Relaxed structures from a DFT study of these cases:
- an O vacancy with added S near the interface of amorphous HfO2 on amorphous InGaZnO4
- an O vacancy near the interface of amorphous HfO2 on amorphous InGaZnO4

They can include metastable forms and reference structures, such as a clean host or a free molecule. Learned potentials proposed many of the starting structures, and made any amorphous part.

A periodic cell (Ga20Hf40In20O159SZn20), relaxed in HSE06:
260
Lattice="11 0 0 0 11 0 0 0 26.3517" pbc="T T T"
O 7.861 1.026 0.028
O 6.079 8.395 0.066
In 1.734 9.316 0.232
O 5.187 0.074 0.455
O 4.398 5.717 0.453
Ga 0.885 4.356 0.721
O 3.451 8.286 0.679
In 9.476 2.186 0.875
O 10.395 5.611 0.909
Zn 5.273 2.006 1.01
O 0.227 7.992 1.117
O 7.652 9.772 1.508
Zn 7.035 7.545 1.576
O 7.218 5.448 1.706
In 4.852 9.585 1.819
In 9.728 9.62 1.845
O 0.785 10.312 1.837
In 1.91 1.058 1.934
O 1.879 5.427 1.931
O 0.868 2.902 2.021
Zn 7.308 0.589 2.07
O 3.699 2.149 2.19
In 3.661 6.633 2.215
Ga 9.019 5.523 2.272
O 8.845 7.481 2.273
O 6.683 2.427 2.353
Ga 0.673 6.787 2.453
O 9.31 0.832 2.579
O 9.264 3.663 2.65
O 5.403 7.775 2.733
Zn 2.945 3.786 2.819
O 3.232 10.461 2.823
Zn 6.22 4.214 2.881
O 1.995 7.845 3.126
O 4.527 4.897 3.403
O 5.876 10.866 3.374
O 10.497 5.944 3.628
Ga 1.644 9.638 3.55
Zn 4.263 0.95 3.721
In 0.143 3.873 3.804
Zn 8.178 2.487 3.889
O 10.373 9.331 3.897
O 1.263 0.657 4.071
O 2.044 4.063 4.523
O 7.739 6.013 4.458
In 9.182 7.642 4.481
In 10.242 0.407 4.569
In 5.883 7.236 4.68
Ga 6.888 10.417 4.81
O 3.773 6.919 4.87
O 7.357 8.693 4.935
O 6.779 3.316 5.056
O 8.22 0.717 5.168
O 10.218 2.631 5.15
O 3.796 1.722 5.406
In 3.708 4.901 5.421
O 2.134 9.502 5.394
Ga 7.317 4.876 5.854
In 2.071 0.643 6.072
Zn 5.472 2.193 6.124
Ga 3.095 8.097 6.063
O 5.721 5.731 6.242
O 6.058 0.15 6.284
O 9.985 7.54 6.404
O 0.023 10.773 6.454
O 4.813 8.599 6.664
Zn 0.458 8.838 6.673
Ga 10.647 3.047 6.904
Ga 7.799 0.964 7.06
O 0.178 4.773 7.141
O 8.414 4.912 7.31
O 1.889 7.478 7.276
O 3.362 4.511 7.391
Ga 9.871 6.061 7.453
Ga 4.977 10.244 7.482
O 1.016 1.928 7.574
Zn 5.649 7.108 7.635
O 9.24 2.136 7.727
O 3.242 10.827 7.71
O 6.545 2.203 7.779
Zn 1.791 5.638 7.89
O 8.584 10.564 7.948
In 10.458 0.395 8.429
O 7.165 7.419 8.738
O 0.778 9.63 8.784
In 7.859 3.456 8.931
Ga 4.271 4.584 9.032
O 5.912 10.527 8.99
Zn 2.123 2.31 9.055
O 4.583 6.527 9.113
O 10.47 6.613 9.142
In 7.694 9.282 9.251
Ga 2.534 10.127 9.28
O 3.931 2.793 9.527
Zn 5.648 1.549 9.552
O 6.124 4.491 9.584
O 2.495 5.503 9.809
Ga 0.083 8.242 9.805
O 9.546 4.03 9.945
O 3.817 9.048 10.056
O 2.13 0.6 10.267
In 6.393 6.371 10.411
Ga 3.337 7.211 10.376
O 9.512 8.941 10.399
O 10.032 0.875 10.465
O 7.385 2.119 10.594
Ga 9.764 5.681 10.648
O 1.244 2.974 10.747
O 1.564 7.887 10.878
O 4.907 0.814 11.192
O 6.896 9.566 11.23
Ga 5.037 10.008 11.209
Ga 1.751 4.656 11.275
O 8.258 6.485 11.265
Zn 0.632 0.247 11.46
In 10.282 2.79 11.527
In 8.098 0.374 11.585
In 3.322 2.015 11.598
O 4.688 6.685 11.733
O 0.214 5.489 11.771
O 3.322 4.094 12.036
In 8.713 8.262 12.337
Zn 7.036 3.074 12.357
O 1.221 9.975 12.749
Ga 1.247 8.166 12.758
Ga 4.388 5.261 12.893
O 4.383 9.518 12.875
O 9.051 10.183 12.919
O 10.983 1.402 13.016
O 7.069 1.257 13.167
S 9.024 4.023 13.234
O 10.54 7.557 13.237
O 5.835 4.198 13.315
O 2.771 1.324 13.449
O 2.151 6.655 13.394
O 1.123 3.936 13.717
O 7.296 7.73 13.73
Zn 5.604 8.458 13.796
Zn 10.599 10.543 13.839
Zn 2.988 10.402 13.92
Hf 0.244 5.711 13.972
Hf 1.236 2.171 14.445
O 4.142 5.491 14.752
O 1.819 8.696 14.877
Hf 6.953 0.954 15.064
Zn 8.094 6.853 15.168
Hf 2.988 7.133 15.332
O 5.307 2.242 15.407
Hf 5.556 4.228 15.418
O 9.793 5.856 15.43
O 4.776 8.103 15.523
O 0.257 0.072 15.572
O 8.404 10.769 15.693
O 7.224 5.174 15.843
O 1.391 5.872 15.818
O 8.146 2.36 15.876
O 5.591 10.713 15.903
O 2.922 10.758 15.941
O 2.581 2.535 16.027
O 10.824 2.617 15.981
Hf 9.123 4.122 16.237
Hf 9.659 0.978 16.582
Hf 1.303 9.658 16.643
Hf 4.157 1.145 16.676
O 7.568 7.79 16.841
Hf 5.903 9.031 17.061
O 10.707 8.139 17.185
O 2.441 7.785 17.264
O 5.28 4.311 17.44
Hf 1.565 3.229 17.613
O 10.83 4.425 17.551
Hf 0.725 6.464 17.65
O 8.318 4.562 18.018
O 10.04 10.527 17.995
O 5.692 1.432 18.078
O 5.16 7.43 18.124
Hf 6.677 5.946 18.192
Hf 8.938 8.65 18.229
O 9.245 2.017 18.333
O 3.274 2.182 18.397
O 7.317 9.908 18.392
O 2.018 10.266 18.387
O 4.737 9.994 18.535
O 2.07 5.033 18.623
O 0.78 1.945 18.887
Hf 3.473 8.442 19.088
Hf 5.105 3.159 19.189
O 8.059 7.063 19.23
Hf 9.815 3.832 19.335
O 10.574 5.976 19.403
Hf 6.187 0.202 19.718
Hf 9.784 0.591 19.705
O 1.574 7.63 19.654
Hf 2.458 0.733 19.805
O 5.825 5.162 19.8
O 9.943 8.654 20.035
O 6.735 2.406 20.192
O 4.455 1.2 20.436
Hf 1.392 5.679 20.495
O 8.605 4.748 20.595
O 2.892 9.823 20.65
O 0.478 0.095 20.718
O 4.189 7.528 20.73
O 8.133 10.992 20.658
O 4.065 3.791 20.835
O 0.409 3.998 20.809
O 9.603 2.272 20.874
Hf 9.239 6.679 20.944
Hf 0.713 9.018 21.1
O 2.204 1.952 21.465
O 5.951 9.921 21.464
Hf 7.48 3.485 21.72
Hf 4.667 5.651 21.655
O 0.18 6.952 21.808
O 7.845 7.808 21.851
Hf 0.337 2.264 21.966
O 2.545 5.878 22.086
O 6.518 5.168 22.335
Hf 4.143 9.166 22.302
Hf 7.872 9.752 22.34
Hf 4.081 2.282 22.35
O 2.05 8.633 22.634
O 10.073 9.506 22.558
O 3.979 0.164 22.86
O 6.12 2.372 22.875
O 8.974 5.702 22.913
O 5.089 7.372 23.13
O 8.627 2.956 23.308
O 4.161 4.247 23.251
O 0.574 0.818 23.493
Hf 1.517 6.93 23.527
O 0.369 3.405 23.586
Hf 7.246 6.718 23.576
O 8.502 0.116 23.932
O 7.294 8.764 24.087
O 3.237 2.071 24.309
Hf 9.656 4.434 24.4
Hf 10.357 10.412 24.374
O 3.93 9.232 24.524
O 6.101 0.288 24.556
Hf 7.242 2.009 24.604
O 0.081 6.008 24.667
O 2.955 6.309 24.746
Hf 4.104 0.213 24.88
O 5.89 5.819 24.899
O 0.598 8.615 24.904
Hf 1.187 2.034 25.055
Hf 4.011 4.347 25.211
O 8.473 6.311 25.308
Hf 4.582 7.399 25.349
O 5.569 3.035 25.722
O 8.245 3.571 25.692
Hf 7.261 10.018 25.768
O 10.757 0.789 25.927
Hf 10.137 7.28 25.91
O 9.291 9.254 25.889
O 10.741 3.332 25.973
O 2.262 3.676 26.011
O 2.364 0.378 26.122
Zn 6.909 4.883 26.254

A periodic cell (Ga20Hf40In20O159SZn20), relaxed in HSE06:
260
Lattice="11 0 0 0 11 0 0 0 26.3517" pbc="T T T"
O 7.869 1.046 0.016
O 6.074 8.418 0.078
In 1.727 9.344 0.237
O 4.371 5.746 0.446
O 5.186 0.086 0.451
Ga 0.881 4.375 0.736
O 3.437 8.299 0.675
In 9.465 2.215 0.878
O 10.397 5.643 0.9
Zn 5.258 2.03 1.003
O 0.214 8.018 1.116
O 7.656 9.796 1.505
Zn 7.015 7.544 1.592
O 7.204 5.457 1.721
In 4.839 9.588 1.813
O 0.759 10.332 1.834
In 1.889 1.067 1.939
In 9.714 9.629 1.861
O 0.866 2.915 2.029
O 1.863 5.436 1.957
Zn 7.29 0.603 2.064
O 3.683 2.144 2.183
In 3.651 6.623 2.243
O 6.695 2.444 2.294
Ga 9.014 5.545 2.255
O 8.829 7.498 2.282
Ga 0.656 6.805 2.451
O 9.294 0.875 2.601
O 9.275 3.689 2.636
Zn 2.94 3.775 2.849
O 5.381 7.781 2.751
O 3.21 10.452 2.814
Zn 6.231 4.208 2.936
O 1.977 7.862 3.125
O 4.51 4.874 3.408
O 5.864 10.873 3.365
O 10.482 5.96 3.63
Ga 1.621 9.646 3.569
Zn 4.234 0.929 3.703
Zn 8.203 2.467 3.838
In 0.135 3.893 3.812
O 10.351 9.342 3.909
O 1.254 0.627 4.088
O 7.715 6.037 4.495
In 9.161 7.648 4.502
In 10.23 0.409 4.601
O 2.031 4.043 4.555
In 5.847 7.231 4.707
Ga 6.876 10.416 4.804
O 6.785 3.342 4.94
O 3.724 6.853 4.858
O 7.334 8.694 4.922
O 8.197 0.725 5.165
O 10.253 2.622 5.159
O 3.764 1.718 5.376
O 2.096 9.466 5.42
In 3.69 4.849 5.475
Ga 7.308 4.853 5.85
Zn 5.469 2.183 5.999
Ga 3.032 8.024 6.046
In 2.054 0.641 6.095
O 5.673 5.649 6.223
O 6.013 0.119 6.269
O 9.984 7.528 6.422
O 0.013 10.774 6.491
O 4.78 8.517 6.603
Zn 0.445 8.825 6.723
Ga 10.683 3.023 6.921
Ga 7.8 0.999 7.054
O 0.173 4.754 7.214
O 8.416 4.874 7.301
O 1.876 7.413 7.311
Ga 4.941 10.159 7.409
O 3.358 4.451 7.479
Ga 9.856 6.05 7.467
O 1.069 1.925 7.606
O 6.518 2.274 7.606
Zn 5.567 7.012 7.623
O 9.248 2.138 7.707
O 3.225 10.778 7.708
O 8.534 10.542 7.899
Zn 1.8 5.579 7.99
In 10.395 0.386 8.45
O 7.217 7.335 8.528
O 0.75 9.574 8.807
In 7.79 3.468 8.915
O 5.819 10.386 8.972
Ga 4.277 4.516 9.125
O 4.495 6.507 9.131
Zn 2.109 2.215 9.17
O 10.49 6.573 9.177
In 7.659 9.213 9.161
Zn 5.608 1.404 9.333
Ga 2.5 10.054 9.254
O 4.001 2.626 9.58
O 6.116 4.552 9.624
Ga 0.069 8.229 9.886
O 7.415 1.74 10.028
O 2.505 5.337 9.981
O 3.684 8.905 10.045
O 9.432 3.942 10.086
In 6.345 6.555 10.323
O 9.419 8.842 10.346
O 2.302 0.458 10.407
O 10.246 0.855 10.426
Ga 3.218 7.085 10.473
Ga 9.855 5.605 10.646
O 1.273 2.832 10.837
O 1.479 7.851 11.029
O 6.588 8.671 10.987
Ga 5.003 9.671 11.118
O 5.213 0.524 11.277
O 8.265 6.309 11.298
Zn 0.72 0.192 11.539
In 10.251 2.66 11.504
Ga 1.817 4.428 11.519
In 3.576 1.804 11.624
In 7.363 0.674 11.688
O 0.233 5.335 11.818
O 4.597 6.627 11.782
O 3.511 3.87 12.098
In 8.722 8.294 12.246
O 0.213 9.754 12.638
O 8.24 10.218 12.782
Ga 4.436 5.186 12.906
Ga 1.038 8.169 12.934
O 4.506 9.369 12.884
Zn 7.679 5.422 12.988
O 10.844 1.395 13.095
O 7.079 1.771 13.312
O 2.733 1.02 13.353
O 6.064 4.548 13.412
O 2.067 6.61 13.423
O 10.364 7.324 13.352
O 1.296 3.812 13.623
S 9.272 3.997 13.593
O 7.431 7.363 13.672
Zn 5.728 8.204 13.708
Zn 9.906 10.751 13.721
Hf 0.309 5.558 14.022
Zn 3.355 10.278 14.1
Hf 1.303 2.007 14.424
O 1.91 8.775 14.679
O 4.111 5.426 14.78
Hf 7.07 1.093 15.058
Zn 8.402 6.989 15.296
Hf 3.018 7.11 15.278
O 4.833 8.078 15.446
O 8.753 10.957 15.358
O 5.37 2.33 15.453
Hf 5.646 4.305 15.452
O 0.471 0.222 15.604
O 1.529 5.724 15.807
O 10.034 5.97 15.772
O 5.751 10.765 15.839
O 7.334 5.284 15.894
O 2.642 2.421 15.983
O 8.217 2.393 16.046
O 10.959 2.719 15.966
O 3.134 10.647 16.01
Hf 9.142 4.172 16.341
Hf 9.847 1.088 16.587
Hf 1.368 9.697 16.595
Hf 4.259 1.163 16.709
O 7.652 7.993 16.749
Hf 5.916 9.085 17.016
O 10.736 8.248 17.136
O 2.412 7.811 17.158
Hf 1.626 3.264 17.537
O 5.347 4.399 17.464
Hf 0.588 6.428 17.462
O 10.835 4.381 17.626
O 10.024 10.602 17.969
O 5.772 1.495 18.08
O 8.312 4.602 18.101
O 5.191 7.49 18.092
Hf 6.685 5.993 18.242
Hf 8.974 8.746 18.226
O 9.34 2.081 18.361
O 3.353 2.261 18.364
O 7.323 9.981 18.354
O 2.019 10.296 18.356
O 2.051 5.123 18.542
O 4.738 10.08 18.47
O 0.885 1.95 18.798
Hf 3.47 8.503 19.055
Hf 5.15 3.21 19.203
O 8.082 7.149 19.194
Hf 9.84 3.872 19.392
O 10.575 6.066 19.358
Hf 6.217 0.251 19.716
Hf 9.809 0.626 19.719
O 1.611 7.748 19.672
Hf 2.491 0.791 19.768
O 5.852 5.226 19.834
O 9.959 8.759 20.027
O 6.777 2.47 20.206
O 4.492 1.26 20.414
Hf 1.401 5.774 20.395
O 8.145 0.041 20.648
O 8.634 4.816 20.639
O 2.932 9.891 20.621
O 0.52 0.151 20.696
O 4.209 7.59 20.693
O 4.102 3.836 20.833
O 0.455 4.06 20.78
O 9.661 2.302 20.892
Hf 9.255 6.752 20.942
Hf 0.75 9.082 21.084
O 2.237 1.997 21.434
O 5.967 9.97 21.445
Hf 7.471 3.564 21.746
Hf 4.655 5.716 21.668
O 0.181 7.02 21.776
O 7.848 7.856 21.842
Hf 0.385 2.332 21.973
O 2.537 5.931 22.025
Hf 4.096 2.329 22.349
Hf 4.159 9.214 22.286
Hf 7.887 9.802 22.341
O 6.508 5.224 22.358
O 2.072 8.68 22.619
O 10.068 9.564 22.551
O 3.992 0.209 22.851
O 6.126 2.421 22.881
O 8.98 5.77 22.925
O 5.081 7.409 23.113
O 4.146 4.294 23.245
O 8.63 3.018 23.311
O 0.584 0.869 23.485
Hf 1.52 6.964 23.491
O 0.383 3.462 23.591
Hf 7.252 6.764 23.587
O 8.503 0.17 23.92
O 7.285 8.811 24.079
O 3.239 2.112 24.305
Hf 9.655 4.486 24.414
Hf 10.359 10.457 24.372
O 3.945 9.27 24.517
O 6.101 0.331 24.557
Hf 7.254 2.041 24.605
O 0.088 6.056 24.65
O 2.954 6.342 24.713
Hf 4.105 0.246 24.877
O 5.895 5.869 24.91
O 0.601 8.663 24.892
Hf 1.188 2.071 25.062
Hf 3.997 4.379 25.21
O 8.479 6.346 25.315
Hf 4.57 7.432 25.354
O 5.563 3.077 25.722
O 8.242 3.605 25.698
Hf 7.252 10.048 25.772
O 10.756 0.826 25.923
Hf 10.142 7.324 25.895
O 9.286 9.289 25.869
O 10.738 3.363 25.975
O 2.258 3.707 26.016
O 2.361 0.407 26.118
Zn 6.872 4.885 26.273

A periodic cell (Ga20Hf40In20O159SZn20), relaxed in HSE06:
260
Lattice="11 0 0 0 11 0 0 0 26.3517" pbc="T T T"
O 7.889 1.015 0.031
O 6.109 8.384 0.066
In 1.757 9.298 0.246
O 5.203 0.061 0.46
O 4.426 5.702 0.463
Ga 0.901 4.341 0.723
O 3.482 8.274 0.684
In 9.501 2.175 0.885
O 10.412 5.596 0.902
Zn 5.295 1.993 1.018
O 0.252 7.974 1.116
O 7.669 9.765 1.509
Zn 7.054 7.527 1.58
O 7.237 5.434 1.705
In 4.872 9.578 1.831
O 0.799 10.298 1.84
In 1.92 1.048 1.937
O 1.899 5.416 1.926
In 9.743 9.605 1.853
O 0.874 2.889 2.02
Zn 7.332 0.581 2.082
O 3.711 2.139 2.186
In 3.682 6.625 2.226
Ga 9.039 5.512 2.268
O 8.865 7.471 2.271
O 6.701 2.416 2.363
Ga 0.695 6.772 2.457
O 9.333 0.814 2.58
O 9.278 3.651 2.648
O 5.427 7.767 2.734
Zn 2.964 3.776 2.822
O 3.244 10.454 2.822
Zn 6.244 4.206 2.898
O 2.012 7.838 3.125
O 4.543 4.887 3.404
O 5.889 10.857 3.382
O 10.512 5.931 3.626
Ga 1.654 9.63 3.553
Zn 4.275 0.943 3.722
In 0.156 3.859 3.809
Zn 8.197 2.487 3.91
O 10.391 9.316 3.901
O 1.266 0.658 4.07
O 2.058 4.064 4.519
O 7.749 6.008 4.46
In 9.2 7.628 4.492
In 10.248 0.394 4.574
In 5.901 7.241 4.689
Ga 6.895 10.412 4.824
O 3.792 6.922 4.856
O 7.377 8.692 4.934
O 10.21 2.628 5.149
O 6.783 3.32 5.061
O 8.224 0.717 5.17
O 3.804 1.721 5.401
In 3.721 4.906 5.418
O 2.151 9.508 5.387
Ga 7.323 4.88 5.862
In 2.076 0.643 6.066
Zn 5.473 2.193 6.131
Ga 3.108 8.098 6.05
O 6.064 0.144 6.301
O 5.731 5.742 6.251
O 9.985 7.528 6.42
O 0.03 10.758 6.454
O 4.822 8.6 6.665
Zn 0.462 8.822 6.691
Ga 10.635 3.048 6.908
Ga 7.796 0.963 7.066
O 0.175 4.772 7.135
O 1.897 7.468 7.248
O 8.412 4.911 7.319
O 3.372 4.517 7.383
Ga 9.87 6.056 7.486
Ga 4.978 10.239 7.498
O 1.01 1.927 7.556
O 9.233 2.127 7.727
Zn 5.655 7.116 7.651
O 3.243 10.832 7.701
O 6.539 2.201 7.789
Zn 1.791 5.636 7.874
O 8.577 10.548 7.932
In 10.452 0.377 8.422
O 7.155 7.438 8.763
O 0.773 9.6 8.777
In 7.853 3.457 8.939
Zn 2.113 2.318 9.035
Ga 4.271 4.601 9.03
O 5.893 10.524 9.023
O 4.592 6.526 9.131
O 10.476 6.607 9.171
In 7.721 9.29 9.276
Ga 2.52 10.125 9.262
O 3.912 2.819 9.525
Zn 5.634 1.576 9.562
O 6.123 4.486 9.598
O 2.487 5.521 9.787
Ga 0.096 8.225 9.84
O 9.573 4.042 9.882
O 3.809 9.042 10.012
O 2.104 0.606 10.234
O 10.007 0.853 10.445
In 6.384 6.368 10.438
Ga 3.342 7.213 10.399
O 9.542 8.968 10.429
O 7.376 2.105 10.61
O 1.232 2.992 10.729
Ga 9.755 5.657 10.687
O 1.582 7.891 10.913
Ga 5.049 10.034 11.116
O 4.847 0.836 11.174
Ga 1.738 4.683 11.245
O 8.263 6.524 11.229
O 6.905 9.594 11.23
Zn 0.622 0.25 11.428
In 10.249 2.767 11.461
In 3.281 2.07 11.583
In 8.048 0.394 11.679
O 0.227 5.512 11.796
O 4.679 6.667 11.761
O 3.28 4.131 12.058
In 8.715 8.273 12.331
Zn 6.98 3.08 12.36
O 1.244 9.991 12.735
Ga 1.277 8.175 12.805
O 4.385 9.531 12.786
O 10.911 1.378 12.965
Ga 4.351 5.259 12.972
O 8.98 10.183 13.012
S 8.957 4.069 13.069
O 6.889 1.252 13.197
O 10.547 7.584 13.229
O 2.64 1.426 13.413
O 5.787 4.166 13.372
O 2.197 6.641 13.4
O 7.254 7.699 13.651
Zn 5.576 8.457 13.736
Zn 3.031 10.52 13.728
O 1.04 3.945 13.813
Zn 10.61 10.517 13.783
Hf 0.263 5.751 14
Hf 1.075 2.154 14.457
O 4.156 5.465 14.831
O 1.698 8.592 14.881
Hf 6.64 1.131 15.101
Zn 8.059 6.936 15.146
Hf 3.028 7.131 15.333
O 9.734 5.857 15.381
O 0.215 0.057 15.545
O 4.875 2.22 15.523
Hf 5.631 4.141 15.491
O 4.797 8.133 15.499
O 10.252 2.57 15.646
O 7.401 2.914 15.654
O 2.908 10.665 15.667
O 8.188 0.101 15.757
O 1.403 5.908 15.838
O 7.091 5.456 16.035
O 5.48 10.723 15.983
Hf 8.979 4.156 16.132
O 2.186 2.307 16.209
Hf 9.666 0.908 16.603
Hf 1.37 9.686 16.572
O 7.711 8.055 16.71
Hf 3.923 0.967 16.818
Hf 5.958 9.047 17.033
O 10.755 8.153 17.191
O 2.494 7.861 17.277
O 5.285 4.275 17.506
O 10.905 4.332 17.466
Hf 0.759 6.492 17.654
Hf 1.672 3.308 17.824
O 8.355 4.5 18
O 10.139 10.502 18.02
O 5.628 1.361 18.109
O 5.248 7.384 18.081
O 2.245 10.763 18.076
Hf 6.685 5.87 18.188
Hf 8.978 8.656 18.228
O 9.191 1.963 18.286
O 7.367 9.934 18.432
O 3.301 2.269 18.526
O 4.79 9.896 18.58
O 2.159 5.156 18.673
O 0.691 2.092 19.011
Hf 3.594 8.324 19.102
Hf 5.154 3.112 19.212
O 8.094 7.042 19.15
Hf 9.863 3.799 19.26
O 10.601 5.952 19.348
O 1.598 7.666 19.644
Hf 6.22 0.172 19.733
Hf 9.792 0.597 19.713
O 5.88 5.095 19.837
Hf 2.496 0.733 19.872
O 9.965 8.611 20.057
O 6.784 2.334 20.2
O 4.471 1.151 20.49
Hf 1.407 5.726 20.527
O 2.889 9.786 20.542
O 8.645 4.72 20.551
O 0.519 0.057 20.659
O 4.25 7.452 20.738
O 8.177 10.974 20.695
O 0.422 4.051 20.829
O 9.608 2.281 20.862
O 4.115 3.745 20.871
Hf 9.254 6.648 20.904
Hf 0.722 9.002 21.108
O 2.218 1.974 21.509
O 5.978 9.884 21.48
Hf 7.551 3.45 21.697
Hf 4.713 5.579 21.681
O 0.197 6.949 21.806
O 7.872 7.774 21.834
Hf 0.348 2.323 21.967
O 2.575 5.867 22.108
Hf 4.175 9.136 22.315
Hf 7.907 9.717 22.346
Hf 4.12 2.255 22.377
O 6.566 5.125 22.354
O 2.096 8.62 22.611
O 10.105 9.498 22.565
O 3.978 0.123 22.866
O 6.166 2.355 22.873
O 9.011 5.673 22.89
O 5.124 7.359 23.139
O 8.686 2.928 23.302
O 4.193 4.223 23.278
O 0.567 0.837 23.476
Hf 1.554 6.926 23.546
O 0.416 3.429 23.595
Hf 7.284 6.689 23.572
O 8.521 0.098 23.944
O 7.34 8.736 24.09
O 3.272 2.041 24.327
Hf 9.679 4.434 24.402
Hf 10.383 10.411 24.379
O 3.962 9.203 24.52
O 6.12 0.275 24.562
Hf 7.283 1.989 24.596
O 0.113 6.005 24.667
O 2.982 6.3 24.761
Hf 4.125 0.183 24.894
O 5.926 5.809 24.907
O 0.633 8.609 24.9
Hf 1.211 2.022 25.049
Hf 4.035 4.333 25.237
O 8.514 6.286 25.29
Hf 4.622 7.382 25.358
O 5.597 3.032 25.738
O 8.265 3.558 25.678
Hf 7.29 10.006 25.771
O 10.789 0.777 25.927
Hf 10.162 7.272 25.908
O 9.322 9.245 25.894
O 10.761 3.314 25.969
O 2.283 3.658 26.017
O 2.383 0.352 26.122
Zn 6.914 4.839 26.265
